Calculated properties

| compound | theory | radiative lifetime [ns] |
|---|---|---|
| OV⁰ in 3C-SiC with cap Ge+Ge and back C at (−2, −2, −2)% strain | ΔSCF r2SCAN with transition dipole from the orbitals | 22.9 |
| hBN with C on B(0,0) B(0,1) B(1,0) B(1,1) N(0,-1) N(0,0) N(1,-1) N(1,0) at (−0.5, +2)% strain | r2SCAN ΔSCF energy and orbital transition dipole, with a fixed refractive index | 3.31 |
| NV⁻ (diamond host, strain (−0.25, −0.25, 0)%) | ΔSCF r2SCAN with transition dipole from the orbitals | 20.1 |